1. InN (P63mc) with Te on 6.25% of the N sites (2.0×10²¹ cm⁻³), periodic array of neutral dopants, at the undoped r2SCAN lattice, no spin-orbit coupling: TASK on r²SCAN geometries (remark: not checked against measurements) relative band velocity at EF (doped/undoped, with the dopant-array band-folding correction) 0.96, unfolded spectral weight at the Fermi level 75 %, contribution of tellurium orbitals to the band on the Fermi surface (FS) 1.3 %, Fermi-surface band character from the original atom on the dopant site, before substitution 3.9 %
2. W on the Al site at the coincidence interface between Al3Sc(111) and N-terminated TaN(0001) in the WC structure, solute coverage 1 atom per 0.87 nm², 1:4 coincidence cell, 0° rotation, TaN strained -1.6% and -1.6%: DFT (r2SCAN) (remark: not checked against measurements; an idealized interface, with no sites tried inside the TaN; a lower, rearranged form isn't counted; the conductor would break within itself first; the fracture surfaces are metastable) fracture-surface segregation energy of a substitutional solute relative to bulk Al3Sc, solute on the Al3Sc side (negative if bound) 0.10 eV